At the r2SCAN+rVV10 level, Y6TaO12 (R-3) shows a transparency bandwidth above the lowest plasmon energy of 0.00 eV, a hyperbolic bandwidth of 0.00 eV, a CIELAB chroma of 4, a lightness index L* of 35, an a* value of -1 and a yellowness (b*) of -4.
According to r2SCAN, orthorhombic TiOF (titanium(III) oxyfluoride) (Pmmn) has a transparency bandwidth above the lowest plasmon energy of 0.21 eV, a hyperbolic bandwidth of 1.41 eV, a CIELAB chroma of 55, a lightness index L* of 81, an a* value of -25 and a yellowness (b*) of 49.
According to r2SCAN, KB6 (Pm-3m) has a transparency bandwidth above the lowest plasmon energy of 0.97 eV, a hyperbolic bandwidth of 0.00 eV, a CIELAB chroma of 71, a lightness index L* of 45, an a* value of 70 and a yellowness (b*) of 14.
At the r2SCAN level, rhombohedral Th₂CN (R3̄m) shows a transparency bandwidth above the lowest plasmon energy of 0.01 eV, a hyperbolic bandwidth of 0.00 eV, a CIELAB chroma of 18, a lightness index L* of 62, an a* value of -7 and a yellowness (b*) of 17.